Computed values

Compound	Space group	System	Functional	Result
rhombohedral TlPbZrTaO6	#160	-	HSE06 hybrid DFT	net magnetization 0.00 μB per atom
orthorhombic RbCu2TaTe4	#40	temperature: 300, bands: hse06, carriers: electrons, doping: 19	AMSET without the carriers' screening of phonons (r2SCAN's bands fitted to HSE06's, with spin-orbit coupling)	Seebeck coefficient calculated with AMSET at room temperature and an electron concentration of 10¹⁹ cm⁻³ -425 μV K⁻¹; (S²σ)_max (n-type, T = 300 K, AMSET) 5.0 μW/(cm K²); n-type PF_max at room temperature (AMSET, best axis) 8.1 μW/(cm K²); AMSET n-type PF_best/PF_worst at room temperature and the optimal doping for the best axis 16.1; ZT at optimal n-type doping (T = 300 K, assumed κ_L) 0.12
tetragonal Al2GeTe	#122	-	r2SCAN meta-GGA	rigidity modulus 33 GPa; Young's modulus 82 GPa
trigonal Cu9Sc5Se12	#157	temperature: 300, bands: hse06, carriers: electrons, doping: 19	strained cells' stresses (r2SCAN+rVV10)	longitudinal modulus used as AMSET input 119 GPa
monoclinic Cs2Rb3SnP3	#14	-	r2SCAN+rVV10	rigidity modulus 10 GPa; Young's modulus 26 GPa
orthorhombic MnAl3Sb3Se	#25	wavelength: 248	HSE06 with independent particles	optical absorption coefficient at 248 nm (HSE06 bands) 135.50 per μm; ion-clamped IPA dielectric constant computed on HSE06 bands 8.38
tetragonal GeSi7C8	#115	carriers: electrons	PBEsol, with the gap widened to HSE06's	high-frequency dielectric constant with the band gap corrected to the HSE06 value 6.5; total (electronic + ionic) dielectric constant with the gap shifted to that of HSE06 9.7
monoclinic CsB3Se5	#14	gap: HSE06, wavelength: 589, thickness: 500	an independent-particle absorption spectrum (r2SCAN, shifted to HSE06's gap)	calculated offset of the absorption edge above E_g 0.23 eV; refractive index at 589 nm 2.40; optical anisotropy Δn (589 nm) 0.067